First-principles data

DFT (PBEsol) predicts that a (101̄0) slab of hexagonal ZrNiAl intermetallic in P6̄2m, hexagonal (5.9 Å slab) has a D(E) averaged from about 0.2 eV below to about 0.2 eV above EF of 0.925 states/eV per atom. DFT (PBEsol) predicts that hexagonal Ti in P6/mmm, hexagonal has a D(E) averaged from about 0.2 eV below to about 0.2 eV above EF of 1.003 states/eV per atom. r2SCAN+rVV10 gives a (110) slab of cubic Mo in Im3̄m, cubic (8.9 Å slab) a D(E) averaged from about 0.2 eV below to about 0.2 eV above EF of 0.868 states/eV per atom. LDA (VWN) gives AlB2-type ThAl₂ a D(E) averaged from about 0.2 eV below to about 0.2 eV above EF of 0.247 states/eV per atom and an average band velocity magnitude at EF of 4.054 10⁵ m/s. r2SCAN meta-GGA gives a (001) slab of orthorhombic CrB (5.8 Å slab) a D(E) averaged from about 0.2 eV below to about 0.2 eV above EF of 0.540 states/eV per atom, a DOS spin polarization near EF of 19.49 % and a maximum site-projected spin moment of 1.808 μB. DFT (PBEsol) gives β-CoAl a D(E) averaged from about 0.2 eV below to about 0.2 eV above EF of 0.402 states/eV per atom. DFT (PBE) predicts that a (001) slab of orthorhombic cobalt tungsten phosphide (CoWP) in Pnma, orthorhombic (10.1 Å slab) has a D(E) averaged from about 0.2 eV below to about 0.2 eV above EF of 0.638 states/eV per atom. RPBE gives the (0001) surface of Ni3S2 in R32 (7.1 Å film) a D(E) averaged from about 0.2 eV below to about 0.2 eV above EF of 1.143 states/eV per atom. DFT (PBE) predicts that a (100) slab of orthorhombic MgZn intermetallic in Pmmn, orthorhombic (7.8 Å slab) (remark: doubtful) has a D(E) averaged from about 0.2 eV below to about 0.2 eV above EF of 0.408 states/eV per atom. PBE+D3(BJ) predicts that a 2D sheet of orthorhombic Nb₂S₃Te in Pmn2₁, orthorhombic (number of layers: 1) has a D(E) averaged from about 0.2 eV below to about 0.2 eV above EF of 0.791 states/eV per atom. DFT (PBE) predicts that a (100) slab of monoclinic tungsten molybdenum silicide (WMoSi₄) in C2/m, monoclinic (3.9 Å slab) has a D(E) averaged from about 0.2 eV below to about 0.2 eV above EF of 1.082 states/eV per atom. PBE+D3 predicts that a (010) slab of orthorhombic Al₂Cu intermetallic in Cmcm, orthorhombic (11.7 Å slab) (remark: doubtful) has a D(E) averaged from about 0.2 eV below to about 0.2 eV above EF of 0.382 states/eV per atom.